We ran PBEsol on Ba4O12Ru3Ti (#166) (at 7.5 GPa) and found that its density of states within about 0.4 eV of the Fermi energy is 0.458 states/eV per atom, its spin polarisation in the vicinity of the Fermi level is -11.73 % and its maximum site-projected spin moment is 0.722 μ_B.
We ran M05 on F6K2LaNa (#87) (-0.75% biaxial strain in the (001) plane) and found that its theoretical E_g is 9.16 eV.
When CuPd2Sn (#123) is calculated with r2SCAN, the density of states within about 0.2 eV of the Fermi energy is 0.382 states/eV per atom, the average band velocity magnitude at E_F is 7.124 10⁵ m/s, the polycrystalline shear modulus in the Voigt-Reuss-Hill approximation is 50.08 GPa, the polycrystalline Young's modulus (Hill) is 135.7 GPa, the elastic constant C11 is 201.3 GPa and the elastic constant C12 is 128.0 GPa.
We ran SCAN+rVV10 on Pt2P (P4/mmm) and found that its density of states within about 0.4 eV of the Fermi energy is 0.315 states/eV per atom.
We ran PET-MAD-S 1.6 (machine-learned potential) on YSc2Pd3 (P4/mmm) (+1.6% biaxial strain in the (001) plane, other dimensions held) and found that its E_strain is 5.904 meV atom⁻¹ and its half-trace of the in-plane stress tensor (compression negative) is 2.996 GPa.
When CoPt5 (#12) is calculated with PBEsol, the average volume per atom is 14.4 Å³ per atom.
We ran HSE06 on Cd5FeY (#123) (on the lattice of YFeIn5) and found that its density of states within about 0.4 eV of the Fermi energy is 0.540 states/eV per atom and its maximum site-projected spin moment is 3.471 μ_B.
When GdHO (#166) (+3% biaxial strain in the (0001) plane) is calculated with PBEsol+SOC, the theoretical E_g is 1.81 eV.